{"compound": "SrPb3Ti4O12", "space_group": "Amm2", "system": "Al substituting for Pb (site 1 of 3), 1 in 6", "method": "HSE06 hybrid DFT", "calculated max. energy gap near EF [eV]": 2.720, "calculated occupied-unoccupied gap [eV]": 0.191, "total magnetic moment per cell [μ_B]": 1, "maximum atom-resolved spin moment [μ_B]": 0.254}
{"compound": "half-Heusler ErNiSb", "space_group": "F-43m", "system": "(110) surface, 4.4 Å film", "method": "PBEsol+DMFT", "maximum long-time d-shell magnetic moment in the paramagnetic phase [μ_B]": 0.043, "max. d-shell μ_inst [μ_B]": 0.959}
{"compound": "monoclinic PdMnTe₄", "space_group": "P2/m", "method": "DFT (PBEsol)", "net spin moment [μB/atom]": 0.41}
{"compound": "orthorhombic TiCrAgS₄", "space_group": "I2₁2₁2₁", "system": "Te_S center (next to 1 Ag, 2 Cr and 1 Ti), 1 in 16", "method": "mBEEF", "remark": "doubtful: it includes the strain energy of another functional's geometry", "energy of substitution [eV]": 1.21}
{"compound": "cinnabar-type HgSe", "system": "B_Hg center, 1 in 12", "method": "r²SCAN+rVV10", "calculated occupied-unoccupied gap [eV]": 0.000}
{"compound": "orthorhombic Sc₂S₂Te", "space_group": "Immm", "method": "r2SCAN meta-GGA", "calculated band-gap energy [eV]": 1.12}
{"compound": "Zr2InN", "space_group": "R-3m", "method": "r²SCAN+SOC", "calculated band-gap energy [eV]": 0.00}
{"compound": "cubic Rh₂CoS₄", "space_group": "Fd3̄m", "method": "DFT (PBEsol)", "calculated band-gap energy [eV]": 0.00}
{"compound": "SrTiSn3", "space_group": "P63/mmc", "system": "(11-20) surface, 10.4 Å film", "method": "DFT (PBEsol)", "E_surf [J m⁻²]": 1.02}
{"compound": "La3Bi2S", "space_group": "P-3m1", "method": "DFT (PBEsol)", "mean atomic volume [Å³ per atom]": 31.4}
{"compound": "orthorhombic RhZrAs", "space_group": "Pnma", "system": "(0 1 0)-oriented surface, 5.9 Å film", "method": "WC", "WF [eV]": 4.25}
{"compound": "CaRuIrSi2", "space_group": "I-4m2", "system": "(100) surface, 8.2 Å film", "method": "rev-vdW-DF2", "remark": "doubtful: it includes the strain energy of another functional's geometry", "E_surf [J m⁻²]": 2.13}
{"compound": "orthorhombic V₅Ti", "space_group": "Cmmm", "system": "(1 0 0)-oriented surface, 4.3 Å film", "method": "HSEsol", "N(E) within ~0.2 eV of EF [states/eV per atom]": 0.725}
{"compound": "orthorhombic Al₃Au₂RhZrHf₂", "space_group": "Amm2", "system": "(0 1 0)-oriented surface, 5.8 Å film", "method": "optB88-vdW", "N(E) within ~0.2 eV of EF [states/eV per atom]": 0.795}
{"compound": "monoclinic Sn₂TiZrTe₈", "space_group": "Cm", "method": "r²SCAN+rVV10", "mean bond length at the Ti site for 8-fold coordination [angstrom]": 2.933, "mean bond length at the Zr site for 8-fold coordination [angstrom]": 3.008}
{"compound": "trigonal SnAuPdSb", "space_group": "P3m1", "system": "(112̄0)-oriented surface, 8.4 Å film", "method": "HSE06 hybrid DFT", "calculated band-gap energy [eV]": 0.00}
{"compound": "tetragonal RhIr₂Fe", "space_group": "I4/mmm", "system": "(1 0 0)-oriented surface, 7.6 Å film", "method": "HSE03", "remark": "doubtful: it includes the strain energy of another functional's geometry", "E_surf [J m⁻²]": 2.80}
{"compound": "tetragonal CrRb₂F₅", "space_group": "P4/mmm", "system": "Fᵢ⁰ center, 32-atom cell, from the pure elements", "method": "r²SCAN+rVV10", "E_form [eV]": -0.86}
{"compound": "TiW2AlC2", "space_group": "P63/mmc", "system": "Ga substituting for Al, 1 in 8", "method": "r2SCAN meta-GGA", "energy of substitution [eV]": 0.30}
{"compound": "monoclinic V₂SnPtSe₈", "space_group": "C2/m", "system": "isolated sheet, 1 layer", "method": "HSE06+D3(BJ)", "remark": "doubtful", "electron affinity [eV]": 5.68}
{"compound": "tetragonal Al₄Ga₂AuLa", "space_group": "P4/mmm", "system": "Cd_Ga center, 1 in 8", "method": "MS0", "N(E) within ~0.4 eV of EF [states/eV per atom]": 0.241}
{"compound": "monoclinic Mo₃TiS₅Se₃", "space_group": "Cm", "system": "Sb_Mo center (site 3 of 3), 1 in 6", "method": "rVV10", "energy of substitution [eV]": 3.58}
{"compound": "CaMgAgAu4", "space_group": "I-4m2", "method": "HSE06 hybrid DFT", "calculated band-gap energy [eV]": 0.00}
{"compound": "monoclinic Al₄CuPt", "space_group": "C2/m", "system": "(0 0 1)-oriented surface, 7.0 Å film", "method": "DFT (PBEsol)", "N(E) within ~0.2 eV of EF [states/eV per atom]": 0.424}